Computed values

Rh_n (n = 5) on an α-cristobalite SiO₂(101) slab carrying 4.9 surface NH₂ groups/nm² (no reaction with the surface) was studied in DFT-PBEsol (remark: the same calculation in r2SCAN+rVV10 missed its lab check; may include a change of the surface itself; the surface is metastable, as it has a lower form; the flat form isn't level), where its energy of the heaped or upright form relative to the flat-lying form equals -1.00 eV.
a 2-atom zinc nucleus on the clean GaAs(110) surface (no reaction with the surface) was studied in r2SCAN+rVV10 (remark: this method missed its lab check), where its energy of the heaped or upright form relative to the flat-lying form equals 0.40 eV.
Within r2SCAN+rVV10, Mn_5 on bare Si(100)-p(2×2) with tilted (buckled) dimers (no reaction with the surface) (remark: this method missed its lab check; an atom lies within the surface; may include a change of the surface itself; the flat form isn't level) is found to have an energy of the heaped or upright form relative to the flat-lying form of 1.10 eV.
Within HSE06+D3(BJ)//r2SCAN+rVV10, ZnO(10-10)-supported Ni_4 (clean surface, wurtzite phase) (no reaction with the surface) (remark: the same calculation in r2SCAN+rVV10 missed its lab check; the flat form isn't level) is found to have an energy of the heaped or upright form relative to the flat-lying form of 0.59 eV.
Within DFT-PBEsol, a 6-atom Nb cluster on monolayer WS2 (unreacted with the surface) (remark: the same calculation in r2SCAN+rVV10 missed its lab check) is found to have an energy of the heaped or upright form relative to the flat-lying form of -2.88 eV.
Within rev-vdW-DF2, a 4-atom Au cluster on hydroxylated monoclinic HfO₂(-111), with 2.3 terminal OH and 2.3 bridging OH per nm² (no reaction with the surface) (remark: the same calculation in r2SCAN+rVV10 missed its lab check) is found to have an energy of the heaped or upright form relative to the flat-lying form of 0.36 eV.
Within RPBE, a 5-atom Pt cluster on bare TiC(100) (unreacted with the surface) (remark: the same calculation in r2SCAN+rVV10 missed its lab check; a larger cell may hold a lower, longer shape) is found to have an energy of the heaped or upright form relative to the flat-lying form of -0.65 eV.
Within r2SCAN+rVV10, monolayer MoTe₂ with an adsorbed Pt_6 cluster (no reaction with the surface) (remark: this method missed its lab check; rests on an intact structure that is metastable against reacting with the surface; the program warned about an electronic state; the flat form isn't level) is found to have an energy of the heaped or upright form relative to the flat-lying form of -0.59 eV.